DFT results

## double perovskite CaF6He2Zr, neutral Ca-site vacancy, supercell size: 40 atoms
r2SCAN+D3(BJ)-ATM results
remark: doubtful: the cell's symmetry or starting geometry may have kept it from a lower structure
largest on-site spin moment: 0.275 μB

## IrF4 (space group Fdd2), (100) surface, 7.0 Å film
HISS results
largest on-site spin moment: 1.690 μB

## (010) monoclinic La2MnNiO6 surface, film 8.1 angstroms in thickness
r²SCAN results
largest on-site spin moment: 2.737 μB

## Bi3SbSTe5 (space group Cm), neutral Bi vacancy (site 2 of 3), 30-atom cell
rVV10 results
largest on-site spin moment: 0.188 μB

## MgMnBi2S4Br2 (space group C2/m)
r²SCAN results
remark: not the ground state
largest on-site spin moment: 4.474 μB

## orthorhombic La2MoO12Te3 (space group Pnma, #62), Sb substituting for Te (6-fold site), 1 out of 12
AM05 results
remark: doubtful: differences from other cells or methods may come from unequal k-meshes, smearings or other settings
largest on-site spin moment: 0.242 μB

## monoclinic Ca2MnO6Ta (space group P2_1/m, #11)
r²SCAN results
largest on-site spin moment: 3.477 μB

## CsTiTe2 (space group C2/c), (001) surface, 5.9 Å film
HSE06 results
largest on-site spin moment: 0.956 μB

## trigonal AsCoO6Sr (space group P312, #149)
r2SCAN+rVV10 results
largest on-site spin moment: 1.333 μB

## orthorhombic MgNiO4Zn2 (space group Cmmm, #65)
vdW-DF-cx+U+SOC results
largest on-site spin moment: 1.779 μB
maximum absolute local orbital moment: 0.184 μB

## rhombohedral Gd7O12 (space group R-3, #148)
PBEsol results
largest on-site spin moment: 6.777 μB

## tetragonal GdKNaO5Ta (space group P4/nmm, #129)
PBEsol results
largest on-site spin moment: 6.883 μB